Calculated properties

[transition-state theory on rev-vdW-DF2//r²SCAN+rVV10] amorphous HfO2 with 6.7 OH per nm², reaction HfCl4 → HfCl3* + Cl* at a full inhibitor layer of benzotriazole (bound by benzotriazole + OH* → C6H4N3* + H2O; 4.2 per nm²), less one molecule per cell,, 1.19 nm² cell, gas at 10 Pa (remark: not checked against measurements; from a constrained structure, not a true saddle; one patch of a glass that a learned potential made; the top may be a constrained point on the way into the layer; with estimated vibrations): Arrhenius activation energy of the reaction from the adsorbed state at 250 °C = 0.86 eV, log10 of the rate constant from the adsorbed state in s⁻¹ at 250 °C = 6.2, lg(r_f / s⁻¹) per site, reverse reaction excluded, T = 250 °C = -0.3
[transition-state theory on r²SCAN+rVV10] bare TiN(100), reaction [C4H7O]* + Mo(CO)6 → [C4H7O]Mo(CO)5* + CO at a full inhibitor layer of butanal (bound by butanal → C4H7O* + ½ H2; 5.6 per nm²), less one molecule per cell,, 1.78 nm² cell, gas at 10 Pa (remark: not checked against measurements; an unconfirmed saddle; with estimated vibrations): Arrhenius activation energy of the reaction from the adsorbed state at 250 °C = 1.93 eV, log10 of the first-order pre-exponential factor for reaction of the adsorbed species in s⁻¹ at 250 °C = 10.6, log10 of the rate constant from the adsorbed state in s⁻¹ at 250 °C = -8.0, log10 of the reverse rate constant in s⁻¹ at 250 °C = 10.6, log10 of the reaction probability at 250 °C = -20.1
[transition-state theory on rev-vdW-DF2//r²SCAN+rVV10] clean (110) surface of tungsten, reaction HfI4 → HfI3* + I* at a full inhibitor layer of pyridine (bound by pyridine → C5H4N* + ½ H2; 4.7 per nm²), less one molecule per cell,, 1.48 nm² surface unit cell, gas-phase pressure of 10 Pa (remark: not checked against measurements; from a constrained structure, not a true saddle; the inhibitors move aside, over an unknown barrier; the rate leaves out the wait in a deeper state, so may be far too fast; the top may be a constrained point on the way into the layer; with estimated vibrations): Arrhenius activation energy of the reaction from the adsorbed state at 250 °C = 0.26 eV, log10 of the rate constant from the adsorbed state in s⁻¹ at 250 °C = 10.6
[transition-state theory on r²SCAN+rVV10] Si(100)-(2×1) with two Cl per dimer, one on each dimer atom, reaction Cl* + Hf(NEtMe)4 → NEtMe* + HfCl(NEtMe)3 (Hf(NEtMe)4 = tetrakis(ethylmethylamido)hafnium), 1.18 nm² surface unit cell, gas-phase pressure of 10 Pa (remark: this method missed its lab check on sticking probabilities; a lower path may exist; an electron probably moves on adsorption; crowded by its periodic images): Arrhenius activation energy of the reaction from the adsorbed state at 250 °C = 1.37 eV, log10 of the first-order pre-exponential factor for reaction of the adsorbed species in s⁻¹ at 250 °C = 10.4, log10 of the rate constant from the adsorbed state in s⁻¹ at 250 °C = -2.8
[transition-state theory on rev-vdW-DF2//r²SCAN+rVV10] NH2/NH3-terminated AlN(0001) (75%/25% of top-layer Al sites) after N-H* + MoO2Br2 → N-MoO2Br* + HBr, reaction MoO2Br* + H2 → MoHO2* + HBr, 1.00 nm² surface unit cell, gas-phase pressure of 10 Pa (remark: not checked against measurements; an unconfirmed saddle; the polar slab has an unscreened field; the precursor's own reaction is doubtful; with estimated vibrations): Arrhenius activation energy of the reaction from the adsorbed state at 250 °C = 1.51 eV, log10 of the rate constant from the adsorbed state in s⁻¹ at 250 °C = -2.9, log10 of the reaction probability at 250 °C = -15.6
[transition-state theory on rev-vdW-DF2//r²SCAN+rVV10] clean (0001) surface of cobalt, reaction Ru(PhEt)(Et-chd) → Ru(PhEt)* + Et-chd* (Ru(PhEt)(Et-chd) = (1-ethyl-1,4-cyclohexadiene)(ethylbenzene)ruthenium), 1.47 nm² surface unit cell, gas-phase pressure of 10 Pa (remark: this method missed its lab check on sticking probabilities; from a constrained structure, not a true saddle; the adsorbed molecule has a nearly broken bond; with estimated vibrations): Arrhenius activation energy of the reaction from the adsorbed state at 250 °C = 1.38 eV, log10 of the rate constant from the adsorbed state in s⁻¹ at 250 °C = 1.4
[transition-state theory on HSE06-D3(BJ)//r²SCAN+rVV10] amorphous TiO2 with 4.1 OH per nm², carrying the product of O-H* + RuCpEt(CO)2 → O-Ru(C5H5)(CO)2* + C2H6, reaction Ru(C5H5)(CO)2* + H2 → RuH(C5H5)(CO)2* + H* (with that H on an atom that held the fragment), 1.46 nm² cell, gas at 10 Pa (remark: not checked against measurements; one patch of a glass that a learned potential made): Arrhenius activation energy of the reaction from the adsorbed state at 250 °C = 1.31 eV, log10 of the rate constant from the adsorbed state in s⁻¹ at 250 °C = -0.9, lg(r_f / s⁻¹) per site, reverse reaction excluded, T = 250 °C = -8.6
[transition-state theory on optB88-vdW//r²SCAN+rVV10] disordered RuO2 on Ru(0001) with an OH density of 3.8 nm⁻² (ruthenium native-oxide model), reaction Ru(EtCp)2 → C14H17Ru* + H* (by C-H scission; Ru(EtCp)2 = bis(ethylcyclopentadienyl)ruthenium) at a full inhibitor layer of acetic acid (bound by AcOH + OH* → C2H3O2* + H2O; 3.8 per nm²), less one molecule per cell,, 1.57 nm² surface unit cell, gas-phase pressure of 10 Pa (remark: not checked against measurements; from a constrained structure, not a true saddle; its electronic state is in doubt; one patch of a glass that a learned potential made; the reference layer relaxed to a lower form; with estimated vibrations): Arrhenius activation energy of the reaction from the adsorbed state at 250 °C = 1.63 eV, log10 of the rate constant from the adsorbed state in s⁻¹ at 250 °C = -2.1, log10 of the reverse rate constant in s⁻¹ at 250 °C = 6.5, lg(r_f / s⁻¹) per site, reverse reaction excluded, T = 250 °C = -6.5
[transition-state theory on optB88-vdW//r²SCAN+rVV10] bare Cu(111), reaction Ru(tmm)(CO)3 → Ru(CO)3* + tmm* (Ru(tmm)(CO)3 = tricarbonyl(trimethylenemethane)ruthenium) at a full inhibitor layer of butyltrihydroxysilane (bound by Si(nBu)(OH)3 → SiC4H11O3* + ½ H2; 5.4 per nm²), less one molecule per cell,, 1.48 nm² cell, gas at 10 Pa (remark: not checked against measurements; a lower path may exist; a surface atom is drawn up, over an unknown barrier; from a constrained structure, not a true saddle; its electronic state is in doubt; the inhibitors move aside, over an unknown barrier; the reference layer relaxed to a lower form; with estimated vibrations): Arrhenius activation energy of the reaction from the adsorbed state at 250 °C = 3.79 eV, log10 of the rate constant from the adsorbed state in s⁻¹ at 250 °C = -23.2, log10 of the reaction probability at 250 °C = -36.8
[transition-state theory on r²SCAN+rVV10] clean (0001) surface of ruthenium, reaction Ru(EtCp)2 → C14H17Ru* + H* (by C-H scission; Ru(EtCp)2 = bis(ethylcyclopentadienyl)ruthenium) at a full inhibitor layer of (dimethylamino)dimethyl(octyl)silane (bound by SiMe2(nOct)(NMe2) → SiC12H28N* + ½ H2; 1.9 per nm²), less one molecule per cell,, 1.57 nm² surface unit cell, gas-phase pressure of 10 Pa (remark: not checked against measurements; the reference layer relaxed to a lower form; with estimated vibrations): Arrhenius activation energy of the reaction from the adsorbed state at 250 °C = 0.70 eV, log10 of the first-order pre-exponential factor for reaction of the adsorbed species in s⁻¹ at 250 °C = 12.8, log10 of the rate constant from the adsorbed state in s⁻¹ at 250 °C = 6.1, log10 of the reverse rate constant in s⁻¹ at 250 °C = 5.2, log10 of the reaction probability at 250 °C = -0.3
[transition-state theory on HSE06-D3(BJ)//r²SCAN+rVV10] amorphous Al2O3 bearing 7.2 fluorine atoms per square nanometer, reaction F* + Hf(MeCp)2Me(OMe) → OMe* + Hf(MeCp)2MeF (Hf(MeCp)2Me(OMe) = methoxo(methyl)bis(methylcyclopentadienyl)hafnium), 2.22 nm² surface unit cell, gas-phase pressure of 10 Pa (remark: r2SCAN+rVV10 missed its lab check on sticking probabilities; a higher saddle may lie on the way; one patch of a glass that a learned potential made; the slab has a lower form): Arrhenius activation energy of the reaction from the adsorbed state at 250 °C = 1.23 eV, log10 of the rate constant from the adsorbed state in s⁻¹ at 250 °C = 0.3, log10 of the reverse rate constant in s⁻¹ at 250 °C = 6.8, log10 of the reaction probability at 250 °C = -0.2
[transition-state theory on HSE06-D3(BJ)//r²SCAN+rVV10] Cu2O(100) with 5.6 bridging OH per nm² (a model of copper's native oxide), carrying the product of O-H* + Mo(NtBu)2(NMe2)2 → O-Mo(NtBu)2(NMe2)* + HNMe2, reaction Mo(NtBu)2(NMe2)* + H2 → MoH(NtBu)2* + HNMe2, 1.43 nm² cell, gas at 10 Pa (remark: not checked against measurements; a higher saddle may lie on the way; an approximate top, which may be no true saddle): Arrhenius activation energy of the reaction from the adsorbed state at 250 °C = 0.93 eV, log10 of the rate constant from the adsorbed state in s⁻¹ at 250 °C = 1.5, log10 of the reverse rate constant in s⁻¹ at 250 °C = 5.3, log10 of the reaction probability at 250 °C = -11.3
[transition-state theory on rev-vdW-DF2//r²SCAN+rVV10] amorphous WO3 with 4.1 OH per nm² (a model of tungsten's native oxide), carrying the product of O-H* + RuCp2 → O-Ru(C5H5)* + CpH, reaction Ru(C5H5)* + H2 → RuH* + CpH, 1.46 nm² surface unit cell, gas-phase pressure of 10 Pa (remark: not checked against measurements; one patch of a glass that a learned potential made; the precursor's own reaction is doubtful; with estimated vibrations): Arrhenius activation energy of the reaction from the adsorbed state at 250 °C = 1.11 eV, log10 of the rate constant from the adsorbed state in s⁻¹ at 250 °C = -0.9, log10 of the reverse rate constant in s⁻¹ at 250 °C = 5.5, k_B T² d ln k_des/dT for the gaseous product at 250 °C = 3.13 eV, base-10 logarithm of the product desorption rate constant in s⁻¹ at 250 °C = -12.0, lg(r_f / s⁻¹) per site, reverse reaction excluded, T = 250 °C = -7.9
[transition-state theory on r²SCAN+rVV10] model native oxide of Mo: a-MoO3, 4.1 OH nm⁻², reaction Ru(EtCp)2 → C14H17Ru* + H* (by C-H scission; Ru(EtCp)2 = bis(ethylcyclopentadienyl)ruthenium) at a full inhibitor layer of aniline (bound by aniline + OH* → C6H6N* + H2O; 2.7 per nm²), 1.46 nm² surface unit cell, gas-phase pressure of 10 Pa (remark: not checked against measurements; from a constrained structure, not a true saddle; one patch of a glass that a learned potential made; with estimated vibrations): Arrhenius activation energy of the reaction from the adsorbed state at 250 °C = 1.23 eV, log10 of the first-order pre-exponential factor for reaction of the adsorbed species in s⁻¹ at 250 °C = 13.6, log10 of the rate constant from the adsorbed state in s⁻¹ at 250 °C = 1.7, log10 of the reverse rate constant in s⁻¹ at 250 °C = 3.2, lg(r_f / s⁻¹) per site, reverse reaction excluded, T = 250 °C = -4.5
[transition-state theory on r²SCAN+rVV10] OH-terminated wurtzite ZnO(0001) with a bridging hydroxyl density of 5.6 nm⁻², reaction [C6H6N]* + MoO2Cl2 → Cl* + [C6H6N]MoO2Cl at a full inhibitor layer of aniline (bound by aniline + OH* → C6H6N* + H2O; 4.9 per nm²), less one molecule per cell,, 1.44 nm² surface unit cell, gas-phase pressure of 10 Pa (remark: not checked against measurements; an unconfirmed saddle; the polar slab has an unscreened field; with estimated vibrations): Arrhenius activation energy of the reaction from the adsorbed state at 400 °C = 0.11 eV, log10 of the first-order pre-exponential factor for reaction of the adsorbed species in s⁻¹ at 400 °C = 13.2, log10 of the rate constant from the adsorbed state in s⁻¹ at 400 °C = 12.4, log10 of the reverse rate constant in s⁻¹ at 400 °C = 12.6, log10 of the reaction probability at 400 °C = -2.0
[transition-state theory on r²SCAN+rVV10] hydroxylated hexagonal La2O3(0001), with 10.0 OH per nm², reaction [C4H9S]* + MoO2Cl2 → Cl* + [C4H9S]MoO2Cl at a full inhibitor layer of butanethiol (bound by BuSH + OH* → C4H9S* + H2O; 5.8 per nm²), less one molecule per cell,, 1.20 nm² cell, gas at 10 Pa (remark: not checked against measurements; from a constrained structure, not a true saddle; other bonds change too; the products lie above the transition state; the slab has a lower form; the surface has many forms, and lower ones may exist; with estimated vibrations): Arrhenius activation energy of the reaction from the adsorbed state at 400 °C = 0.05 eV, log10 of the first-order pre-exponential factor for reaction of the adsorbed species in s⁻¹ at 400 °C = 11.3, log10 of the rate constant from the adsorbed state in s⁻¹ at 400 °C = 10.9, log10 of the reaction probability at 400 °C = -2.7